First-principles data

vdW-DF-cx gives neutral antisite Se on the Te sublattice (site 2 of 3) in Zn₆S₂SeTe₃ [Cm, monoclinic] (36-atom supercell, referenced to the pure elements) (remark: doubtful: it includes the strain energy of another functional's geometry) a formation enthalpy of -0.8 eV.
SevenNet-0 (machine-learned potential) gives TiNiSi [P-62m, hexagonal] (remark: without LO-TO splitting) a maximum zone-center phonon frequency (no LO-TO splitting) of 392 cm⁻¹.
HSE06 predicts that the (110) surface of RuCoGaGe [F-43m] (10.4 Å film) has an electron work function of 4.9 eV.
HSE06 gives a neutral N vacancy in TiNb₃CN₃ [Pm-3m, cubic] (cell size N_atoms = 32) a density of states within about 0.4 eV of the Fermi energy of 0.350 states/eV per atom.
PBEsol predicts that the (110) surface of Sr₂Ca [I4/mmm, tetragonal] (14.5 Å thick) has a theoretical E_g of 0.0 eV.
SCAN+rVV10 gives the (110) surface of ScSbSe [P4/nmm, tetragonal] (8.0 Å thick) (remark: doubtful: it includes the strain energy of another functional's geometry) a specific surface energy of 0.7 J m-2.
MACE-MPA-0+D3(BJ) (machine-learned potential) predicts that the (010) surface of In4GaAs4Sb [Cm] (6.5 Å film) has a specific surface energy of 0.7 J m-2.
HSE06 gives the (010) surface of SrYAuSe₃ [P2₁/m, monoclinic] (6.1 Å thick) a mean NN distance of 2.683 Å, a geometric slab thickness excluding atomic radii of 5.279 Å and a minimum interatomic distance of 2.490 Å.
r2SCAN+SOC predicts that a neutral Pd-on-Pt antisite (next to 4 Pd, 6 Pt and 2 V) in VPt4Pd2 [C2/m] (28-atom cell, from the pure elements) (remark: doubtful: it includes the strain energy of another functional's geometry) has a formation enthalpy of 0.1 eV.
r2SCAN+rVV10 gives a neutral S vacancy (site 5 of 5) in Mo₃ReS₅Se₃ [Cm, monoclinic] (cell size N_atoms = 24) an average outward displacement of the defect's nearest neighbors of -0.015 Å and a maximum atomic displacement in the host lattice of 0.046 Å.
vdW-DF2 predicts that K₂CdGeO₄ [I-4, tetragonal] (remark: doubtful) has a hole eff. mass (directional harmonic avg.) of 5.005 m0.
PBEsol predicts that the (110) surface of Ga₂AlN₃ [C222₁, orthorhombic] (12.7 Å thick) has an ionization energy of 5.8 eV.
HSE06 predicts that the (10-10) surface of Au₅Al [P-62m, hexagonal] (12.9 Å thick) (remark: doubtful) has an electron work function of 4.9 eV.
PET-MAD-S 1.6 (machine-learned potential) gives Au₂Zn₃ [Fdd2, orthorhombic] an E_form of -0.2 eV per atom.
PBEsol+D3(BJ) predicts that the (110) surface of BSi₂As [I-42d, tetragonal] (9.0 Å thick) has an electron work function of 4.5 eV.
PET-OMat-S (machine-learned potential) gives Zr replacing Sc (site 1 of 2) in MgSc₂GeO₆ [R3, rhombohedral] (1 in every 14 substituted) a ΔE_sub of 0.0 eV.
PBEsol predicts that a neutral Pt vacancy (site 1 of 5) in NbMoPt₁₄ [P4/mmm, tetragonal] (32-atom supercell, referenced to the pure elements) has a formation enthalpy of 1.1 eV.
r2SCAN+D3(BJ) gives P replacing Se (site 4 of 5) in ordered HfS₀.₇₅Se₁.₂₅ [P3m1, trigonal] (1 in every 20 substituted) (remark: doubtful: the moment doesn't fit the electron count, so bands are partly filled on this k-mesh) a total spin magnetic moment of the cell of 0.544 μB and a maximum atom-resolved spin moment of 0.112 μB.
PET-OMat-S (machine-learned potential) gives a neutral Si vacancy (10-fold site) in Y₅Si₃ [I4/mcm, tetragonal] (32-site supercell, μ_Y at the Y-rich limit) a formation enthalpy of 1.1 eV.
MACE-MPA-0 (machine-learned potential) gives a neutral Cu vacancy (14-fold site) in MgTiCu₄ [P4/mmm, tetragonal] (24-atom supercell, referenced to the pure elements) a formation enthalpy of 1.3 eV.
SevenNet-0 (machine-learned potential) predicts that the (101) surface of BaMn₂Bi₂ [I4/mmm, tetragonal] (8.6 Å thick) (remark: not the ground state) has a specific surface energy of 0.4 J m-2.
SevenNet-0 (machine-learned potential) gives Hf3Ga3Al4Tl2 [F222] an E_form of -0.2 eV per atom.
HISS predicts that a (100) film of Pd7In (about 8 Å thick, with Cd for the outermost In) has a theoretical E_g of 0.0 eV.
optB88-vdW predicts that Au substituting for Pt in HfRhPtZn [I-4m2] (1 in 8) has a density of states within about 0.4 eV of the Fermi energy of 0.319 states/eV per atom.